[LDA] half-Heusler LuPtBi: density of states within about 0.4 eV of the Fermi level = 0.112 states/eV per atom
[PBEsol] CoPtNi2Cu2 (P3m1, No. 156), 2:2 superlattice: density of states within about 0.4 eV of the Fermi level = 1.076 states/eV per atom, spin polarisation near the Fermi level = -54.25 %, largest spin moment on one atom = 1.666 μB
[BLYP] Cu6PdRhN2 (P4/mmm, No. 123), 2:2 superlattice (remark: doubtful): density of states within about 0.4 eV of the Fermi level = 0.442 states/eV per atom
[PBE] L12 Ni3Fe: density of states within about 0.4 eV of the Fermi level = 0.875 states/eV per atom, spin polarisation near the Fermi level = -60.38 %, largest spin moment on one atom = 2.899 μB [experiment: ordered moment = 3.1 μB (single crystal, for Fe, 300 K, atomically ordered, neutron scattering)]
[PBE] FeNiSeTe (P-6m2, No. 187), 2:2 superlattice: density of states within about 0.4 eV of the Fermi level = 1.002 states/eV per atom, spin polarisation near the Fermi level = -35.00 %, largest spin moment on one atom = 2.335 μB
[PBE] PtAu (P4/mmm, No. 123), 1:1 superlattice (remark: doubtful): density of states within about 0.4 eV of the Fermi level = 0.823 states/eV per atom
[PBEsol] Si6GeCSn4 (Pc, No. 7), 2:2 superlattice: density of states within about 0.4 eV of the Fermi level = 0.257 states/eV per atom
[MS2] TiWAlC (P63mc, No. 186): density of states within about 0.4 eV of the Fermi level = 0.403 states/eV per atom